Calculated properties

## amorphous HfO2 with 6.7 OH per nm², reaction O-H* + Ge2H6 → O-GeH3* + GeH4, 1.19 nm² cell
rev-vdW-DF2//r2SCAN+rVV10 results
remark: not checked against measurements; one patch of a glass that a learned potential made
reaction energy (from the separated reactants to the adsorbed products): -0.26 eV
reaction energy (from the separated reactants to the separated products): 0.09 eV
desorption energy of the gaseous product: 0.34 eV